Computed values

tetragonal Rb2Ca2SbBi [P4mm] by DFT (PBEsol) -> formation energy -0.77 eV/atom
AgZrPO5 [C2/c] by r2SCAN meta-GGA -> formation energy -2.52 eV/atom
orthorhombic In4AlAs2Bi3 [Imm2] by HSE06 hybrid DFT (remark: doubtful: it includes the strain energy of another functional's geometry) -> formation energy -0.15 eV/atom
tetragonal Rb2NiBr5 [I4mm] by SevenNet-l3i5 (machine-learned potential) -> formation energy -1.09 eV/atom
orthorhombic AgGaSeTe [I2_12_12_1] by WC -> formation energy -0.28 eV/atom
orthorhombic CdZn3TeS3 [Amm2] by DFT (PBEsol) -> formation energy -0.58 eV/atom
cubic CaYCuZn [F-43m] by SG4 -> formation energy -0.15 eV/atom
tetragonal NaRbAu2 [P4/mmm] by DFT (PBEsol) -> formation energy -0.11 eV/atom
Pt3S4TeSe [Cm] by r²SCAN+rVV10 (remark: doubtful: it includes the strain energy of another functional's geometry) -> formation energy -0.46 eV/atom
monoclinic Cd4S3Te [Cm] by PBEsol+D3(BJ) -> formation energy -0.53 eV/atom
tetragonal Hf2MoSb [P4/mmm] by MS1 -> formation energy -0.36 eV/atom
Ca2SnO4 [Pbam] by PBEsol+D3(BJ) -> formation energy -2.76 eV/atom
orthorhombic Nb2Co3NiSi4 [C222] by rMS-RPBEl -> formation energy -0.54 eV/atom
Ta3Ru [Immm] by vdW-DF-cx -> formation energy -0.23 eV/atom
InAlPSb [R3m] by r2SCAN meta-GGA -> formation energy -0.27 eV/atom
MgHfZrZn [P4mm] by r2SCAN meta-GGA -> formation energy -0.12 eV/atom
cubic Sr2ScAuO6 [Fm-3m] by DFT-LDA (remark: doubtful: it includes the strain energy of another functional's geometry) -> formation energy -2.50 eV/atom
cubic Sc6TaSbO2 [Fm-3m] by r2SCAN meta-GGA -> formation energy -1.43 eV/atom
hexagonal ScMo2B6 [P6/mmm] by r²SCAN-L -> formation energy -0.54 eV/atom
BePb3STe3 [R3m] by DFT (PBEsol) -> formation energy -0.24 eV/atom
trigonal Hf3ZrO2S2 [P3m1] by WC (remark: doubtful: it includes the strain energy of another functional's geometry) -> formation energy -1.88 eV/atom
tetragonal LaPtIrGe2 [I-4m2] by SevenNet-0 (machine-learned potential) -> formation energy -0.84 eV/atom
hexagonal Rb2Cu2SeTe [P-6m2] by AM05 (remark: doubtful: it includes the strain energy of another functional's geometry) -> formation energy -0.52 eV/atom
MgPt6Ag [Fm-3m] by rSCAN -> formation energy -0.30 eV/atom